Computed values

Crystal	Symmetry	Case	Method	Result
cubic Nb8Mn3Fe5 intermetallic	No. 221	-	HSE06	DOS near E_F (about ±0.4 eV) 0.594 states/eV per atom; spin polarization near the Fermi level 11.69 %; largest atomic spin magnetic moment 3.113 μB
tetragonal MnCo3Al4 intermetallic	No. 123	neutral point defect V_Co (site 2 of 2), 32-atom cell	PBEsol	DOS near E_F (about ±0.4 eV) 0.515 states/eV per atom; spin polarization near the Fermi level -13.53 %; cell spin magnetic moment 8.229 μB; largest atomic spin magnetic moment 2.063 μB
D03 Fe3Ge	-	point defect Cu_Fe (next to 8 Fe), 8.33% Cu	PBEsol	DOS near E_F (about ±0.4 eV) 0.917 states/eV per atom; spin polarization near the Fermi level -17.26 %; cell spin magnetic moment 18.32 μB; largest atomic spin magnetic moment 2.598 μB
cubic ScCuZnAl intermetallic	No. 216	point defect Ti_Sc, 1 in 8	r2SCAN	DOS near E_F (about ±0.4 eV) 0.303 states/eV per atom
orthorhombic Sc4SbTe3	No. 25	-	PBEsol	DOS near E_F (about ±0.4 eV) 0.653 states/eV per atom
monoclinic RuRh4 intermetallic	No. 12	-	HSE06	DOS near E_F (about ±0.4 eV) 0.916 states/eV per atom
La3Ir3Ga2	P21/m	neutral La vacancy (8-fold site), 32-atom cell	vdW-DF-C09	DOS near E_F (about ±0.4 eV) 0.636 states/eV per atom
tetragonal IrCuO4 (iridium copper oxide)	No. 109	neutral point defect Cu_Ir, 24-atom cell	optB86b-vdW+U	DOS near E_F (about ±0.4 eV) 0.642 states/eV per atom